non-crystalline In-Ga oxide of metal composition In:Ga = 2:1, O atom (neighbours Ga at 1.88 Å (which has 4 O), In at 2.09 Å (5 O), In at 2.13 Å (5 O); 2.59 Å from the defect) at an O vacancy (charge +2; the missing O was bonded to 4 In; nearest metals In at 2.1 Å, In at 2.2 Å, In at 2.4 Å, In at 2.7 Å and In at 3.2 Å) by LAK with a full core hole on r2SCAN geometries (remark: such values missed their lab check; a learned potential made the glass) → shift of the onset of the O K-edge absorption (relative to the same atom without the defect) -0.36 eV, shift of the centroid of the O K-edge absorption (relative to the same atom without the defect) 0.16 eV
non-crystalline In-Ga oxide of metal composition In:Ga = 1:5, O atom (of a hydroxyl; neighbours Ga at 1.95 Å (which has 4 O), Ga at 2.24 Å (5 O), In at 2.24 Å (6 O); H at 0.995 Å; 0.99 Å from the defect) at interstitial H (charge +1; as a hydroxyl; nearest metals Ga at 2.4 Å, Ga at 2.5 Å, Ga at 2.6 Å, In at 2.8 Å and Ga at 2.8 Å) by r2SCAN with half a core hole (remark: such values missed their lab check; a learned potential made the glass) → shift of the onset of the O K-edge absorption (relative to the same atom without the defect) 2.04 eV, shift of the centroid of the O K-edge absorption (relative to the same atom without the defect) 1.59 eV
amorphous In-Ga-Zn oxide (In:Ga:Zn = 1:3:2), O atom (neighbours Ga at 1.87 Å (which has 4 O), Ga at 1.88 Å (4 O), In at 2.16 Å (5 O); 2.72 Å from the defect) at an O vacancy (charge +2; the missing O was bonded to 2 In and 1 Ga; nearest metals In at 2.2 Å, Ga at 2.8 Å, In at 3.0 Å, Zn at 3.2 Å and Ga at 3.3 Å) by r2SCAN with a full core hole (remark: such values missed their lab check; a learned potential made the glass) → shift of the onset of the O K-edge absorption (relative to the same atom without the defect) -0.27 eV, shift of the centroid of the O K-edge absorption (relative to the same atom without the defect) -0.20 eV
amorphous form of InGaZnO4, O atom (neighbours Ga at 1.85 Å (which has 4 O), Zn at 1.91 Å (4 O), In at 2.16 Å (5 O); 1.68 Å from the defect) at an O vacancy (charge +2; the missing O was bonded to 1 In, 1 Ga and 2 Zn; nearest metals Zn at 1.9 Å, Ga at 2.0 Å, Zn at 2.4 Å, In at 2.5 Å and Ga at 3.2 Å) by r2SCAN with a full core hole (remark: such values missed their lab check; a learned potential made the glass) → shift of the onset of the O K-edge absorption (relative to the same atom without the defect) 0.89 eV, shift of the centroid of the O K-edge absorption (relative to the same atom without the defect) 0.42 eV
amorphous oxide with a metal composition of In:Ga:Zn = 1:2:1, O atom (neighbours Zn at 1.87 Å (which has 4 O), Ga at 1.90 Å (3 O), In at 2.04 Å (5 O); 3.27 Å from the defect) at an O vacancy (charge 0; the missing O was bonded to 2 Ga and 1 Zn; nearest metals Zn at 1.6 Å, Ga at 1.7 Å, Ga at 2.3 Å, Ga at 2.8 Å and Zn at 3.7 Å) by r2SCAN with half a core hole (remark: such values missed their lab check; a learned potential made the glass) → shift of the onset of the O K-edge absorption (relative to the same atom without the defect) -0.40 eV, shift of the centroid of the O K-edge absorption (relative to the same atom without the defect) 0.07 eV
non-crystalline Ga-Zn oxide of metal composition Ga:Zn = 1:1, O atom (neighbours Ga at 1.87 Å (which has 5 O), Zn at 1.93 Å (4 O), Zn at 2.00 Å (3 O); 3.2 Å from the defect) at an O vacancy (charge 0; the missing O was bonded to 1 Ga and 3 Zn; nearest metals Zn at 1.6 Å, Zn at 1.6 Å, Zn at 1.9 Å, Ga at 2.2 Å and Ga at 3.2 Å) by LAK with a full core hole on r2SCAN geometries (remark: such values missed their lab check; a learned potential made the glass) → shift of the onset of the O K-edge absorption (relative to the same atom without the defect) -0.44 eV, shift of the centroid of the O K-edge absorption (relative to the same atom without the defect) 0.14 eV
non-crystalline Ga-Zn oxide of metal composition Ga:Zn = 1:2, O atom (neighbours Zn at 1.88 Å (which has 4 O), Zn at 1.89 Å (3 O), Zn at 1.91 Å (4 O); 3.21 Å from the defect) at an O vacancy (charge 0; the missing O was bonded to 1 Ga and 3 Zn; nearest metals Zn at 1.6 Å, Zn at 1.7 Å, Ga at 1.8 Å, Zn at 2.3 Å and Zn at 3.5 Å) by r2SCAN with half a core hole (remark: such values missed their lab check; a learned potential made the glass) → shift of the onset of the O K-edge absorption (relative to the same atom without the defect) -0.21 eV, shift of the centroid of the O K-edge absorption (relative to the same atom without the defect) 0.12 eV